First-principles data

crystal  functional  remark  result
ScSb on c-BN(110)  r2SCAN with HSE06 band edges  this method failed its lab check  electron barrier 2.37 eV; hole barrier 3.41 eV
film of LiZn(100) (Fd-3m) on Mo5Si3(100) (I4/mcm)  r2SCAN+rVV10  -  work of separation 2.88 J/m²; shortest distance across 2.46 Å; contact potential -0.98 eV
ScIr2 deposited on 3C-SiC(001)  DFT-r2SCAN  -  interface energy 1.13 J/m²
film of V(110) (Im-3m) on Bi4Ge3O12(110) (I-43d)  r2SCAN+rVV10  -  shortest distance across 1.85 Å; interface dipole 0.48 eV
SiO2 with a LuNb overlayer  DFT-r2SCAN  a learned potential made the glass  effective work function 3.229 eV; work function of the parted electrode 2.957 eV
monolayer GaSe on Ag(111)  r2SCAN+rVV10  -  unrelaxed work of separation 0.503 J/m²; spacing 2.867 Å; work function of the contact 4.538 eV; change of vacuum level on adding the sheet -0.595 eV
In0.5625Al0.4375As0.875Sb0.125/Al0.875Ga0.125As0.3125Sb0.6875 heterojunction (substrate: InAs0.3125P0.6875(001))  HSE06 with spin–orbit coupling  -  electron barrier from the first layer into the second 0.642 eV; hole barrier from the first layer into the second -0.256 eV; calculated first layer's gap 1.030 eV; calculated second layer's gap 1.416 eV
Ta2C deposited on AlN(0001)  r2SCAN with HSE06 band edges  this method failed its lab check  electron barrier 1.69 eV; hole barrier 3.92 eV